Calculated properties

Calculations on a K dopant on a Ga site in β-gallia in C2/m, No. 12 (on Ga bonded to 6 O at 2.00 Å on average, magnetization 1 μB per cell at charge +1 and 0 μB per cell at charge 0) with DD-r2SCAN (remark: the same atoms are lower as another defect; the host also self-traps holes; such values missed their lab check) yield an Eem^vert (h⁺ capture, initial q = 0) of 0.60 eV and a vertical excitation energy from the VBM to the defect level, initial charge state +1 of 3.23 eV. Calculations on molybdenum impurity atoms dissolved in titanium disilicide in Cmcm, No. 63 (Δμi ≤ 0 and vacancy E_f ≥ 0 as the only bounds on the rich limits, no limits from other compounds) with PBEsol on r2SCAN geometries (remark: the same calculation in r2SCAN missed its lab check) yield an equilibrium activation energy for diffusion by the Ti vacancy mechanism, relative to its most stable site (Ti-rich limit) of 8.72 eV and an equilibrium activation energy Q for diffusion via Ti vacancies in the Si-rich limit, measured from its lowest-energy site of 5.96 eV. Calculations on an O atom (bonded to 2 Ga; to 3 Ga without the defect; 2.43 Å from the defect) at an O vacancy (charge 0; the missing O was bonded to 3 Ga; nearest metals Ga at 1.5 Å, Ga at 1.5 Å, Ga at 2.4 Å, Ga at 2.9 Å and Ga at 3.3 Å) in Ga-Zn-O in the amorphous phase (Ga:Zn at. ratio 5:1) with r2SCAN (remark: not checked against measurements; a learned potential made the glass; with the core hole its sign may differ) yield an initial-state O 1s core-level shift (CLS) from the mean O binding energy in the defect-free film of -0.32 eV and a ΔEB(O 1s, initial state) with respect to the same site in the defect-free cell of 0.20 eV. Calculations on Zn-Sn co-doped h-BN-like AlN (12.5% Zn, 12.5% Sn of cation sites), constrained to be planar (0 GPa, Al36Zn6Sn6N48 quasirandom supercell, single configuration) with r2SCAN+rVV10 yield an effective coordination number of nitrogen of 4.2 and a mean bond length around N of 1.969 Å. With RPBE on rescaled r2SCAN geometries, we obtain for interstitial C in RuO2 in P42/mnm (under 1 bar each of CH4 and H2, if no compound forms) (remark: not checked against measurements; run without spin, though r2SCAN would give the crystal moments) a log₁₀ ceq (dissolved C atoms per host atom, T = 100 °C) of -46.2, a log₁₀ ceq (dissolved C atoms per host atom, T = 400 °C) of -23.4 and a log₁₀ ceq (dissolved C atoms per host atom, T = 800 °C) of -12.6. With RPBE, we obtain for the Al vacancy complexed with an interstitial O atom in Ru2Al3 in I4/mmm, No. 139 (V_Al on the 2a site) (remark: not checked against measurements; a lower pair with a displaced host atom isn't counted; only metastable, as the same atoms are lower as a pair) a ΔEf relative to the most stable O site (Ru-rich limit set by E_f = 0 for a native defect) of 1.84 eV, a ΔEf relative to the most stable O site (Al-rich limit set by E_f = 0 for a native defect) of 4.79 eV and a ΔEf relative to the most stable O site (midpoint chemical potentials) of 3.06 eV. With optB88-vdW//rev-vdW-DF2, we obtain for SiH2Cl2 adsorbed on Ni-terminated δ-Ni2Si(100) (axes b < a < c) precovered with 22.9 Ni per nm² (supercell area of 1.05 nm²) (remark: the same calculation in rev-vdW-DF2 missed its lab check on clean surfaces; an adsorbed state may be short-lived; it may split as it lands; it binds differently on the clean surface) a weakening of adsorption relative to the clean surface (positive if weaker) of 0.71 eV. With G0W0@ωB97X-D3(BJ)//ωB97X-D3(BJ), we obtain for gaseous RuOCl3 (name: trichlorooxoruthenium) (remark: not checked against measurements) an ionization energy of occupied level 13, counted from the highest, degenerate levels grouped of 16.2 eV, an ionization energy of occupied level 14, counted from the highest, degenerate levels grouped of 16.4 eV, an ionization energy of occupied level 15, counted from the highest, degenerate levels grouped of 16.4 eV, an ionization energy of occupied level 16, counted from the highest, degenerate levels grouped of 25.4 eV and an ionization energy of occupied level 17, counted from the highest, degenerate levels grouped of 30.3 eV. With harmonic transition-state theory on r2SCAN+rVV10//rev-vdW-DF2, we obtain for the reaction SiH2Cl2* → SiH2Cl* + Cl* on Si-terminated NbSi2(10-12) precovered with 9.1 Cl per nm² (1.53 nm² cell) (remark: the same calculation in rev-vdW-DF2 missed its lab check on clean surfaces' barriers; the layer has a lower arrangement that the search missed; the surface itself rearranges; counts from the reactant's rearranged layer; the top may be too high, as its layer is in a higher form than the reactant's; the search may have missed a lower arrangement of the layer; may include a further rebuilding of the surface; any barrier to entering the layer is left out; only an estimate, as no saddle converged) a common logarithm of the reaction probability per surface collision from the gas phase at 300 °C, layer blocking not included of -19.4. With optB88-vdW//rev-vdW-DF2, we obtain for the elementary step SiH3N(CH3)2* → SiH2N(CH3)2* + H* on the Si termination of TaSi2(10-12) at 17.7 nm⁻² Ta precoverage (supercell area of 1.53 nm²) (remark: the same calculation in rev-vdW-DF2 missed its lab check on clean surfaces' barriers; an adsorbed state may be short-lived; it may split as it lands; the layer has a lower arrangement that the search missed) an ETS − EIS, with the adsorbed reactant as initial state of 0.23 eV. With r2SCAN+rVV10//rev-vdW-DF2, we obtain for the reaction NiCp2* + H* → Ni(Cp)* + CpH* on Ni(111) (remark: the same calculation in rev-vdW-DF2 missed its lab check; its magnetic state may differ from rev-vdW-DF2's; the path may rise further; only an estimate, as no saddle converged) an ETS − EIS, with the reactants adsorbed separately as the initial state of 0.61 eV. With r2SCAN, we obtain for an N vacancy with added H and F near the interface of Si3N4 on the polar faces of GaN (in the GaN, 1.4 Å away from interface 1 with Si3N4, gallium face (0001)) (remark: one site in one model; a metastable level in HSE06; the same calculation in HSE06 missed its lab check) a +3/+2 trap level above the GaN valence band edge of 1.74 eV and a +2/+1 trap level above the GaN valence band edge of 1.14 eV. With r2SCAN on r2SCAN+rVV10 geometries, we obtain for a Si atom (bonded to 2 H and N, and to 2 O of the surface) of intact adsorbed SiH3(NMe2) on hydroxylated monoclinic HfO2(-111), with 2.3 terminal OH and 2.3 bridging OH per nm² (coverage 0.76 per nm²) a net Bader charge of the silicon atom in the ground state of 2.93 e, a Bader charge of Si with the core hole (hole charge included) of 2.40 e and a Bader electron gain ΔN of the adsorbate in response to core ionization (overestimates the transferred charge) of 0.66. Calculations on an In atom (bonded to 5 O; 3.36 Å from the defect) at interstitial H (charge -1; as a hydroxyl; nearest metals Ga at 2.4 Å, Ga at 2.4 Å, In at 3.0 Å, In at 3.0 Å and Zn at 3.3 Å) in amorphous oxide with a metal composition of In:Ga:Zn = 3:1:1 with r2SCAN (remark: not checked against measurements; a learned potential made the glass; metals trap two of the electrons, and in HSE06 such forms are almost never as stable as charge +1; includes a lasting rearrangement of the glass; without the cell's charged background, about 0.2 eV higher per unit of positive charge; with the core hole its sign may differ) yield an initial-state In 1s core-level shift (CLS) from the mean In binding energy in the defect-free film of 0.36 eV and a ΔEB(In 1s, initial state) with respect to the same site in the defect-free cell of 0.18 eV. With r2SCAN, we obtain for Sn diffusion in bulk hcp Ru (remark: this method missed its lab check) an energy of Sn in the substitutional position above its ground-state configuration there of 0.00 eV and an energy of the Sn_Ru–V_Ru pair relative to the most stable Sn state there of 2.25 eV. With r2SCAN with a full core hole, we obtain for an O atom (neighbours Ga at 1.98 Å (which has 5 O), In at 2.07 Å (4 O), In at 2.08 Å (5 O); 3.18 Å from the defect) at an O vacancy (charge +2; the missing O was bonded to 2 In, 1 Ga and 1 Zn; nearest metals In at 2.3 Å, Zn at 2.5 Å, In at 3.0 Å, Ga at 3.3 Å and Ga at 3.4 Å) in amorphous InGaZnO4 (cooled at 270 K/ps) (1 eV broadening, energy scale calibrated to ZnO's measured peak) (remark: not checked against measurements; a learned potential made the glass; includes a lasting rearrangement of the glass) a peak absorption cross section at the oxygen K edge (1st peak out of 3) of 1.03 Mb, a peak absorption cross section at the oxygen K edge (2nd peak out of 3) of 0.67 Mb and an oxygen K-edge X-ray absorption cross section at peak 3 of 3 of 0.38 Mb. With harmonic transition-state theory on rev-vdW-DF2, we obtain for the loss of one O atom from adsorbed HCOOH to the Mo(110) surface, leaving CHOH* and O*, at a CH2CHCH2 precoverage of 2.7 per nm² (supercell area of 1.12 nm²) (remark: this method missed its lab check on clean surfaces' barriers; any barrier to entering the layer is left out) a common logarithm of the reaction probability per surface collision from the gas phase at 300 °C, layer blocking not included of 0.0. With DD-PBE0 on HSE06 geometries, we obtain for Al on Ga's site next to interstitial F in wurtzite GaN in P63mc (charge 0, spin 1/2, about Cs symmetry, nucleus: Ga with 4 N at 1.88 to 1.95 Å, 1.88 Å from the atom with the most spin) (remark: this charge is never the stable one; the isotropic part lacks core polarization) an isotropic hf interaction constant a of ⁶⁹Ga of -101 MHz and a b(⁶⁹Ga) (axial hf term, A∥ = a + 2b) of 1.52 MHz. With HSE06, we obtain for Sc on Si's site next to interstitial C in 4H-SiC in P63mc (4H polytype, charge 0, spin 1/2, on the quasi-cubic site of Si, about Cs symmetry, nucleus: C with 3 Si at 1.81 to 1.83 Å and 1 Sc at 2.11 Å, 3.03 Å from the atom with the most spin) an isotropic HFCC for ¹³C of 5.96 MHz, a ¹³C anisotropic hyperfine parameter b (A∥ = a + 2b) of 3.71 MHz, a Voronoi atomic spin population ρ of 0.034 electrons, a s contribution to the site's PAW-sphere spin magnetisation of 0.001 electrons and a PAW-sphere p spin population of the atom of 0.016 electrons. Calculations on intact adsorbed O2 on bare W(110) (coverage 0.88 per nm²) with r2SCAN on r2SCAN+rVV10 geometries (remark: at best metastable, as a reacted form is lower) yield a work function with the adsorbate present of 5.54 eV. Calculations on a Si atom (bonded to 4 O at 1.58 to 1.81 Å; 3.9 Å from the defect's centre; 3.0 Å into the amorphous SiO2 from the interface) at an O vacancy (charge +1; spin moment 1 μB; 4.6 Å into the amorphous SiO2 from the interface) in a stack of SiO2 layer on the 4H-SiC(1-100) surface with r2SCAN ΔSCF on HSE06 geometries (remark: atoms' shifts narrowly missed their lab check; one small model of the interface; the mean of any spin-split line; atoms move off their sites; the frozen core made Si's shifts 12% too large in test molecules; not converged with the cell's size) yield a Si 2p core-level shift relative to the same atom in the defect-free structure of 0.80 eV. With RPBE on r2SCAN+rVV10 geometries, we obtain for the Ir(110)/HfO2(100)/Ir(110) heterostructure in short circuit with HfO2 in the P42/nmc phase (8-cation-layer film on the polar-phase lattice, indexed pseudocubically, 4-fold axis in the plane parallel to the polar phase's long axis, fcc Ir coherently strained to the film, sharp interfaces, monodomain) (remark: the same calculation in HSE06 missed its lab check) a (φn,top + φn,bottom)/2 of 2.05 eV and a mean VBO of the two electrode interfaces (EF − EV) of 2.67 eV. Calculations on WZ Al0.67Sc0.33N(0001) between (0001)-oriented ruthenium plates with no voltage across them (ordered-alloy slab of 10 cation planes, minority cations forming zigzag chains, hcp Ru strained to be commensurate with the slab, abrupt single-domain approximation) with LDA on r2SCAN+rVV10 geometries (remark: not checked against measurements) yield an E⊥ in the film (normal to the film plane, negative if opposing P) of 1.4 MV/cm. With HISS, we obtain for a Si vacancy near the interface of nitrided SiO2 on Si(110) (site with 4 bonded Si neighbours, 2.7 Å into Si from interface 1) (remark: one site in one model; one charge is only metastable; a nearby site is lower; a lower state of another sort isn't counted; the defect moves or rebonds away from this site; includes a wider rearrangement of the stack; its rebonding leaves an atom further out short of a bond; the same calculation in HSE06 missed its lab check) a 0/-2 CTL with respect to the VBM of Si of 1.59 eV. Calculations on Ir on In's site in bixbyite In2O3 in Ia-3 (charge +1, spin 1/2, on the In site with 6 O at a mean 2.18 Å, about Ci symmetry, nucleus: In with 6 O at 2.11 to 2.29 Å, 3.35 Å from the atom with the most spin, mean of 2 alike) with r2SCAN on HSE06 geometries (remark: the sign means little, as η is near 1) yield an e²Qq/h of ¹¹⁵In of -144 MHz. Calculations on Sn on Se's site in MgZnSe2 in P-4m2 (an ordered alloy) with DD-RSH-CAM yield an ε(+/0) − Ev of 1.78 eV, an Ec − ε(+/0) of 1.97 eV, an ε(0/−) − Ev of 2.57 eV and an Ec − ε(0/−) of 1.18 eV. Calculations on Na on Mg's site next to interstitial H in MgO in Fm-3m (charge -1, spin 1/2, about C3v symmetry, nucleus: Mg with 6 O at 1.98 to 2.12 Å, 3.53 Å from the atom with the most spin, mean of 3 alike) with r2SCAN on HSE06 geometries (remark: this charge is never the stable one) yield a ²⁵Mg nuclear quadrupole coupling constant of -7.42 MHz and a Voronoi atomic spin population ρ of 0.003 electrons. Calculations on Nb_Hf-doped HfS2 (P-3m1) at 4.17% site fraction, 6.2×10²⁰ Nb/cm³ (bulk layered crystal, periodic array of neutral dopants, at the undoped r2SCAN+rVV10 lattice, site symmetry 2/m, no spin-orbit coupling) with LAK on r2SCAN+rVV10 geometries (remark: not checked against measurements; another form is close in energy, and other methods may prefer it) yield a theoretical mean energy of the second-lowest majority-spin Nb d level in the gap above the valence band edge of 1.43 eV, a theoretical bottom of the second-lowest majority-spin Nb d level in the gap (above the valence band edge) of 1.31 eV, a theoretical top of the second-lowest majority-spin Nb d level in the gap (above the valence band edge) of 1.50 eV, a filling of the second-lowest majority-spin Nb d level in the gap of 0.0 % and a share on Nb of the second-lowest majority-spin Nb d level in the gap of 57 %. With HSE06 on r2SCAN+rVV10 geometries, we obtain for polar orthorhombic HfO2 (space group 29) with cation-site Nd at 6.25% and compensating O vacancies on 1.56% of the O sublattice ((001) epitaxial film, biaxial strain of -2%, alloy modelled by one Hf30Nd2O63 SQS, spatially uniform switching by oxygen transit through the metal planes, via Pbcm) (remark: 4f levels left out) a theoretical bandgap (at the transition state) of 4.9 eV. Calculations on layered hexagonal (held flat) Zn0.67Mg0.33O with Sc on 4.17% of the cation sites and compensating vacancies on 2.08% of the cation sites (stress-free, one quasi-random Zn29Mg16Sc2O48 cell) with r2SCAN+rVV10 yield a V per cation of 22.33 Å³ and a c/a ratio of 1.254. With HSE06, we obtain for the N vacancy complexed with a Si dopant on a B site in h-boron nitride in P6_3/mmc, No. 194 (at the measured lattice, charge +1, spin 1/2, about C2 symmetry, nucleus: B with 2 N at 1.41 to 1.42 Å, with the most spin, mean of 2 alike) a Voronoi atomic spin population ρ of 0.302 electrons, a s contribution to the site's PAW-sphere spin magnetisation of 0.041 electrons and a PAW-sphere p spin population of the atom of 0.141 electrons. With r2SCAN+rVV10, we obtain for Hf0.5Zr0.5O2 in the polar orthorhombic Pca2_1 phase (ε = +1% (biaxial), (011) film, Hf16Zr16O64 SQS supercell, uniform P reversal, spacer and polar layers trading places) a V‡ per cation site of 34.03 Å³ and a theoretical bandgap (at the transition state) of 4.9 eV.